First-principles data

Formula; Space group; System; Theory; Remark; Result
SnPtSe₄; P2/m; n-type carriers; r²SCAN with spin–orbit coupling; The undoped crystal's own electrons and holes change the coefficient by 10 μV/K or more up to 10¹⁸ per cm³ at 600 K and up to 10¹⁹ at 900 K, and the second set's often at heavier doping and lower temperature too. Those values hang on the gap, and on giving electrons and holes the same relaxation time. r2SCAN usually makes a gap too narrow. HSE06 gives these bands a gap of 0.86 eV; "thermoelectric power (TEP) at 900 K with doping of 1e+18 per cubic centimetre -43 uV/K; thermoelectric power (TEP) at 900 K with doping of 1e+19 per cubic centimetre -248 uV/K; thermoelectric power (TEP) at 900 K with doping of 1e+20 per cubic centimetre -345 uV/K; thermoelectric power (TEP) at 900 K with doping of 1e+21 per cubic centimetre -162 uV/K"
GaMg₂BiO₆; R3; n-type carriers; r²SCAN with spin–orbit coupling; -; "thermoelectric power (TEP) at 900 K with doping of 1e+18 per cubic centimetre -518 uV/K; thermoelectric power (TEP) at 900 K with doping of 1e+19 per cubic centimetre -322 uV/K; thermoelectric power (TEP) at 900 K with doping of 1e+20 per cubic centimetre -146 uV/K"
GaBiO₃; R3c; holes; HSE06 with spin–orbit coupling; -; "thermoelectric power (TEP) at 900 K with doping of 1e+18 per cubic centimetre 853 uV/K; thermoelectric power (TEP) at 900 K with doping of 1e+19 per cubic centimetre 655 uV/K; thermoelectric power (TEP) at 900 K with doping of 1e+20 per cubic centimetre 456 uV/K; thermoelectric power (TEP) at 900 K with doping of 1e+21 per cubic centimetre 259 uV/K"
Ba4PtO6; R-3c; electrons; r²SCAN with spin–orbit coupling; -; "thermoelectric power (TEP) at 900 K with doping of 1e+18 per cubic centimetre -789 uV/K; thermoelectric power (TEP) at 900 K with doping of 1e+19 per cubic centimetre -591 uV/K; thermoelectric power (TEP) at 900 K with doping of 1e+20 per cubic centimetre -392 uV/K; thermoelectric power (TEP) at 900 K with doping of 1e+21 per cubic centimetre -190 uV/K"
kravtsovite (Ag₂PdS); -; holes; r²SCAN with spin–orbit coupling; The undoped crystal's own electrons and holes change the coefficient by 10 μV/K or more up to 10²¹ per cm³ at 300 K, up to 10²¹ at 600 K and up to 10²¹ at 900 K, and the second set's often at heavier doping and lower temperature too. Those values, of which some even have their sign reversed, hang on the overlap, and on giving electrons and holes the same relaxation time. r2SCAN can close a real gap. HSE06 gives these bands no gap; "thermoelectric power (TEP) at 900 K with doping of 1e+18 per cubic centimetre -7 uV/K; thermoelectric power (TEP) at 900 K with doping of 1e+19 per cubic centimetre -7 uV/K; thermoelectric power (TEP) at 900 K with doping of 1e+20 per cubic centimetre -6 uV/K; thermoelectric power (TEP) at 900 K with doping of 1e+21 per cubic centimetre 5 uV/K"
Ag₂S₃; Fdd2; n-type carriers; HSE06 with spin–orbit coupling; -; "thermoelectric power (TEP) at 900 K with doping of 1e+18 per cubic centimetre -713 uV/K; thermoelectric power (TEP) at 900 K with doping of 1e+19 per cubic centimetre -515 uV/K; thermoelectric power (TEP) at 900 K with doping of 1e+20 per cubic centimetre -321 uV/K; thermoelectric power (TEP) at 900 K with doping of 1e+21 per cubic centimetre -147 uV/K"
Zn₂SrN₂; P-3m1; holes; HSE06 with spin–orbit coupling; -; "thermoelectric power (TEP) at 900 K with doping of 1e+18 per cubic centimetre 718 uV/K; thermoelectric power (TEP) at 900 K with doping of 1e+19 per cubic centimetre 520 uV/K; thermoelectric power (TEP) at 900 K with doping of 1e+20 per cubic centimetre 325 uV/K; thermoelectric power (TEP) at 900 K with doping of 1e+21 per cubic centimetre 154 uV/K"
LuOI; P4/nmm; holes; r²SCAN with spin–orbit coupling; -; "thermoelectric power (TEP) at 900 K with doping of 1e+18 per cubic centimetre 791 uV/K; thermoelectric power (TEP) at 900 K with doping of 1e+19 per cubic centimetre 593 uV/K; thermoelectric power (TEP) at 900 K with doping of 1e+20 per cubic centimetre 395 uV/K; thermoelectric power (TEP) at 900 K with doping of 1e+21 per cubic centimetre 200 uV/K"